Computed values

Hf1 Se6 Ta1 Zr1 (P3m1, #156), point defect Nb_Ta, site fraction 1/4; HSE06+D3(BJ) (remark: doubtful: it includes the strain energy of another functional's geometry); substitution energy: -0.1 eV
Al3 Ga1 In2 Sb6 (Pm, #6), point defect As_Sb (site 4 of 6), site fraction 1/24; r²SCAN; lattice parameter a: 7.681 Å; b-axis lattice constant: 4.431 Å; unit cell dimension c: 10.87 Å; mean dopant–neighbour distance over the 4 closest atoms: 2.552 Å; relative change in mean atomic volume: -0.990 %
Al1 Ba1 F1 Si1 (P4/nmm, #129); r²SCAN; formation enthalpy: -1.8 eV/atom
N6 Sc1 Ti5 (C2/m, #12), point defect S_N (site 2 of 2), site fraction 1/24; HSE06 (remark: doubtful: it includes the strain energy of another functional's geometry); substitution energy: 2.7 eV
S1 Se1 Te1 Zn3(100) surface (Imm2, #44), film thickness 8.1 Å; r2SCAN+D3(BJ); EA: 3.5 eV
Mo2 S8 Sn1 W1 (P-6m2, #187), neutral point defect V_S (site 3 of 4), 48-atom simulation cell; r2SCAN+D3(BJ); average outward displacement of the defect's nearest neighbors: -0.009 Å; maximum displacement of a host atom from its unrelaxed position: 0.081 Å
Bi1 Mg2 O6 Rh1 (R3, #146), neutral point defect Bi_i, relative to the pure elements, supercell of 40 atoms; r²SCAN; E_form: 2.1 eV
Cu1 O2 Zn1 (P4/mmm, #123); PBEsol; atomic volume: 9 Å³ per atom
ZrTaNb2 (P4/mmm); mBEEF (remark: doubtful: it includes the strain energy of another functional's geometry); formation enthalpy: 0.1 eV/atom
Ag1 B1 O2(001) surface (C2/c, #15), film thickness 3.8 Å; r2SCAN+rVV10; EA: 3.3 eV
Br2 Pt1 Se2, two-dimensional (2D) nanosheet; PBEsol; ionisation energy: 5.8 eV
Fe1 Zn2(001) surface (Cmcm, #63), film thickness 12.6 Å; r²SCAN; net magnetization: 0.9 μB/atom
Ca1 La2 O2(100) surface (I4/mmm, #139), film thickness 8.2 Å; LDA (remark: doubtful); near-Fermi-level density of states (DOS, window half-width ≈ 0.2 eV): 0.815 states/eV per atom
Ag1 Al3 Ti2(11-20) surface (P3m1, #156), film thickness 4.4 Å; HSE06; vacuum work function: 3.9 eV
Al6 As5 Ga1 P2 (Imm2, #44), neutral point defect V_Al (site 1 of 6), relative to the pure elements, supercell of 28 atoms; r²SCAN (remark: doubtful: the cell, or its vacuum, may be too small for this result); E_form: 4.0 eV
Sc1 Sn1 Zn1(001) surface (Pnma, #62), film thickness 12.3 Å; HSE06; calculated energy band gap: 0.0 eV